Computed values

We ran DFT (LDA) on Li3BiSe4 (I4/mmm) (remark: doubtful: it includes the strain energy of another functional's geometry) and found that its formation energy from the elements is -0.7 eV per atom.

When Sn2HfSe5S (Cm) is calculated with rev-vdW-DF2, the formation energy from the elements is -0.7 eV per atom.

We ran BLYP on WBO4 (I-4) and found that its formation energy from the elements is -2.1 eV per atom.

We ran BEEF-vdW on Fe2Ga2Se5 (P-3m1) (remark: not the ground state) and found that its formation energy from the elements is -0.3 eV per atom.

When NbWTe5 (P2_1/m) is calculated with TM (remark: doubtful: it includes the strain energy of another functional's geometry), the formation energy from the elements is -0.3 eV per atom.

When Be2GeSiAs4 (P1) is calculated with DFT (r2SCAN), the formation energy from the elements is -0.2 eV per atom.

When SrCaZnP2 (Cmc2_1) is calculated with PBEsol+D3(BJ) (remark: doubtful: it includes the strain energy of another functional's geometry), the formation energy from the elements is -1.0 eV per atom.

When HfZrTi2Fe2Ru2 (P-4m2) is calculated with DFT (PBEsol), the formation energy from the elements is -0.5 eV per atom.

When Cs2SrSnGeS4 (Cm) is calculated with DFT (r2SCAN), the formation energy from the elements is -1.2 eV per atom.

We ran DFT (PBEsol) on Ti3NbAl12 (Im-3m) and found that its formation energy from the elements is -0.3 eV per atom.

We ran DFT (PBEsol) on Ag2AlGaS2Te2 (C2) and found that its formation energy from the elements is -0.4 eV per atom.

When BaSrLaTaO6 (Cm) is calculated with SevenNet-0 (machine-learned potential), the formation energy from the elements is -3.1 eV per atom.

When Cu2Te2Se (C2/m) is calculated with DFT (r2SCAN), the formation energy from the elements is 0.0 eV per atom.

When MgSc3Ni2 (P4/mmm) is calculated with TM (remark: doubtful: it includes the strain energy of another functional's geometry), the formation energy from the elements is -0.3 eV per atom.

When Au8In3Sn (R3m) is calculated with DFT (r2SCAN), the formation energy from the elements is 0.0 eV per atom.

We ran TM on AgAu2CoIn2 (P3m1) (remark: doubtful: it includes the strain energy of another functional's geometry) and found that its formation energy from the elements is 0.1 eV per atom.

We ran r2SCAN+rVV10 on La2CrAlO6 (P4/mmm) (remark: not the ground state) and found that its formation energy from the elements is -3.4 eV per atom.

When TaW8 (I4/mmm) is calculated with DFT (PBEsol), the formation energy from the elements is 0.0 eV per atom.

We ran DFT (r2SCAN) on AlYCu2 (Fm-3m) and found that its formation energy from the elements is -0.4 eV per atom.

When W2Pt2S6TeSe (Cm) is calculated with DFT (r2SCAN) (remark: doubtful: it includes the strain energy of another functional's geometry), the formation energy from the elements is -0.4 eV per atom.

When Na2CdSTe (P3m1) is calculated with BEEF-vdW, the formation energy from the elements is -0.9 eV per atom.

When Ba4Hf3TiO11 (P4mm) is calculated with DFT (PBEsol), the formation energy from the elements is -3.2 eV per atom.

When Al3N2Sb (Immm) is calculated with SCAN (remark: doubtful: it includes the strain energy of another functional's geometry), the formation energy from the elements is -0.3 eV per atom.

We ran DFT (r2SCAN) on RuCoAg2Al6 (P3m1) and found that its formation energy from the elements is -0.3 eV per atom.